Calculated properties

bilayer of α-In2Se3-type In2Te3 (fourfold side up) on α-In2Se3-type In2Te3 (fourfold side down) in AbBcA AbCcA stacking, stacking notation starts at the bottom, capitals mark anions by optB86b-vdW (remark: not checked against measurements; a layer's own planes slip at some shifts, so it may keep its form only by symmetry; sensitive to the choice of valence shells) => energy of this stacking minus that of AbBcA BcAaB stacking 168.06 meV per unit cell, interlayer spacing d (between the facing atomic planes) 4.050 Å